Calculated properties

At the transition-state theory on rev-vdW-DF2//r2SCAN+rVV10 level, the reaction O-InMe(dmp)* + NH3 → O-In(NH2)(dmp)* + CH4 (co-reactant's ligand exchange; following O-H* + InMe2(dmp) → O-InMe(dmp)* + CH4; the grafted In is bonded to one O of the surface; dmp = 3-dimethylaminopropyl) on α-cristobalite SiO2(101) with 4.9 single silanols per nm² (1.63 nm² cell) (remark: r2SCAN+rVV10 missed its lab check on barriers; a higher saddle may lie on the way) shows a log10 k for the surface reaction of the adsorbed reactant (k in s⁻¹, 300 °C) of 1.7 and a log10 k for the surface reaction of the adsorbed reactant (k in s⁻¹, 400 °C) of 3.2.